{"formula": "orthorhombic Gd₃Pt₄Zn₄ (0 0 1) surface", "sg": "Immm", "xc": "DFT (r2SCAN)", "work function [eV]": 4.13}
{"formula": "monoclinic B₅H₂K₃O₁₃P", "sg": "P2/c", "xc": "DFT (r2SCAN)", "shear modulus [GPa]": 16, "Young's modulus [GPa]": 43}
{"formula": "triclinic Al₁₃Mn₂", "sg": "P1̄", "xc": "DFT (r2SCAN)", "net magnetic moment [μB per atom]": 0.00}
{"formula": "orthorhombic FeGa₃Mn₂", "sg": "Cmce", "xc": "DFT (r2SCAN)", "formation energy [eV per atom]": -0.19}
{"formula": "cubic Ag₂₄O₃₂P₇Sb", "sg": "I23", "xc": "r2SCANh", "calculated band gap with spin-orbit coupling [eV]": 1.24, "density [g/cm³]": 6.46, "energy above competing phases [meV/atom]": 23}
{"formula": "tetragonal GaRhSc₂", "sg": "P4/mmm", "xc": "DFT (r2SCAN)", "bulk modulus [GPa]": 110}
{"formula": "Zn2Mo3O8", "sg": "P63mc", "xc": "r2SCAN+U+rVV10", "shear modulus [GPa]": 76, "Young's modulus [GPa]": 202}
{"formula": "MgHgTe2", "sg": "R3m", "case": "interstitial Ag", "xc": "a hydrogen-like model (on r2SCAN+rVV10's band mass)", "remark": "a hydrogen-like estimate", "defect's donor level, below the conduction-band bottom [eV]": 0.01, "defect's deepest level, from the nearer band edge [eV]": 0.01}
{"formula": "rhombohedral Al₂B₂BaO₇", "sg": "R32", "xc": "DFT (r2SCAN)", "bulk modulus [GPa]": 96}
{"formula": "Pd2AgGa", "sg": "P4/mmm", "xc": "DFT (r2SCAN)", "shear modulus [GPa]": 46, "Young's modulus [GPa]": 125}
{"formula": "orthorhombic N₈TaTi₄Zr", "sg": "Amm2", "xc": "DFT (r2SCAN)", "bulk modulus [GPa]": 274}
{"formula": "orthorhombic InMgPt (2 0 1) surface", "sg": "Pnma", "xc": "DFT (r2SCAN)", "surface energy [J/m²]": 1.06}
{"formula": "trigonal AcHf₂N₃", "sg": "P3̄m1", "xc": "DFT (r2SCAN)", "volume [Å³ per atom]": 14.0}
{"formula": "monoclinic S₃SbSc₄", "sg": "C2/m", "xc": "r2SCAN+rVV10", "bulk modulus [GPa]": 95}
{"formula": "In2BiSe", "sg": "P4/mmm", "xc": "r2SCAN+rVV10", "formation energy [eV per atom]": -0.28}
{"formula": "orthorhombic Cu₄Pr₃Sn₄ (0 1 1) surface", "sg": "Immm", "xc": "DFT (r2SCAN)", "work function [eV]": 3.70}
{"formula": "monoclinic PdSe₄Y₅", "sg": "C2/m", "xc": "DFT (r2SCAN)", "density [g/cm³]": 5.94, "energy above competing phases [meV/atom]": 16, "cohesive energy [eV/atom]": 5.28, "states at Fermi level [per eV per atom]": 0.50}
{"formula": "tetragonal As₂NiO₄", "sg": "P4₂/mbc", "xc": "r2SCAN+U, for its lowest face", "surface energy [J/m²]": 0.36, "ionisation energy of the face [eV]": 6.25}
{"formula": "hexagonal InPt₂Y (101̄6) surface", "sg": "P6₃/mmc", "xc": "DFT (r2SCAN)", "work function [eV]": 3.56}
{"formula": "cubic Cu₆GdIO₈", "sg": "Fm3̄m", "xc": "r2SCAN+U", "shear modulus [GPa]": 55, "Young's modulus [GPa]": 147}
{"formula": "tetragonal ZnAl₂Te₄ (zinc aluminum telluride)", "sg": "I4̄", "xc": "HSE06 with spin-orbit coupling where it matters, averaged at 300 K, over all directions", "mean hole mass in HSE06 [mₑ]": 0.63}
{"formula": "TlDyS2", "sg": "R-3m", "case": "Ca on Dy's site", "xc": "the study of a defect (r2SCAN+rVV10, against HSE06's band edges)", "dopant's formation energy in mid-gap [eV]": -0.62}
{"formula": "chalcopyrite magnesium silicon arsenide (1 1 0) surface", "sg": "I4̄2d", "xc": "DFT (r2SCAN)", "ionization potential [eV]": 5.46}
{"formula": "orthorhombic gadolinium nickelate", "xc": "DFT (r2SCAN)", "shear modulus [GPa]": 84, "Young's modulus [GPa]": 220}